Simulation summary

| compound | case | functional | remark | result |
|---|---|---|---|---|
| single Co atom on free-standing graphene with a single C vacancy (biaxial tension, 6%) | at the transition state for passing through | r2SCAN+rVV10 | - | distance of the atom from the monolayer mid-plane 0.00 angstrom; Co Bader charge 0.60 e; nearest-neighbor Co–C distance 1.76 angstrom; E$_{def}$(sheet) 0.13 eV |
| wurtzite GaN doped with Ti (18.8% of cation sites), charge-compensated by cation vacancies (6.25% of cation sites) | stress-free, one quasi-random Ga36Ti9N48 cell, lowest unconstrained path found for polarization reversal in 48 formula units | r2SCAN+rVV10 | - | volume per cation at the transition state 23.27 Å³; c/a ratio in the transition-state geometry 1.612; calculated electronic band gap (at the transition state) 1.97 eV |
| a free-standing (001) film of 6 cation layers cut from anatase (I41/amd) TiO2 | 2×2 cell, with 3 × (O replaced by NH) on each face per 57 Å² cell | r2SCAN on r2SCAN+rVV10 geometries | not checked against measurements | E$_{surf}$ (mean of both faces, relative to the crystal and free NH3 and H2O at 0 K) 1.89 J/m^2; E(products) − E(reactants) per O replaced by NH when the bare slab reacts with NH$_{3}$ and liberates H$_{2}$O 0.841 eV |
| Si-site Co at the commensurate B20 CoSi(001)/TiN(111) heterointerface, N-terminated on the TiN side | one antisite atom per 1.15 nm², matched at 6:15 surface cells, rotated by 0°, TiN strained by 1.5% and -2.4% | DFT-r2SCAN | this method missed its lab check; an idealized interface, with no sites tried inside the TiN; the host has moments that may be an artifact; the interface was relaxed in a higher electronic state | Rice–Wang change in the work of separation per antisite atom on the TiN fracture surface (negative if embrittling) 1.09 eV; change in the work of separation per unit area for an antisite atom on the TiN fracture surface 0.15 J/m^2 |
| reaction Al(CH3)* → Al* + CH3* on Al/Sc-terminated Al3Sc(111) precovered with 9.5 C per nm² | 1.16 nm² cell | RPBE//rev-vdW-DF2 | this method puts whole depositions too far uphill; the surface itself rearranges; the layer rearranges into a higher form than its reference, and a lower one may exist; the layer rearranges into a lower form than its reference; an adsorbed state may be short-lived; the layer has a lower arrangement that the search missed; may include a further rebuilding of the surface; the products may have a lower form, or attract | reaction energy with each species adsorbed separately 1.18 eV |
| amorphous MgSiO$_{3}$ with one added K atom | charge +1, Fermi level at mid-gap, mean over cells' lowest sites | DD-PBE0 on r2SCAN geometries | not checked against measurements; a learned potential made the glass; the glass settled further in some cells | solution energy relative to an isolated K atom -3.46 eV |
| AlN(0001) with 75% NH$_{2}$ and 25% NH$_{3}$ on the top-layer Al sites | surface N atom (bonded to 2 H and N; accepting 2 H bonds from N; 1.1 Å above the adsorbate-free surface's top heavy atom) beside reacted XeF2 (split into Xe (with no bond to the surface), F (with no bond to the surface) and F (on Al)), coverage 1.00 per nm² | r2SCAN ΔSCF on r2SCAN+rVV10 geometries | its lab check passed, but had no case like this; the slab has an unscreened polarization field; other products may be lower | final-state component of the N 1s CLS (referenced to the substrate line) 1.39 eV |
| decomposition of surface-bound CH$_{2}$NH$_{2}$ to surface-bound CH$_{2}$NH and hydrogen adatom on Ni(111) | - | r2SCAN+rVV10//rev-vdW-DF2 | not checked against measurements | reaction energy with each species adsorbed separately -0.20 eV |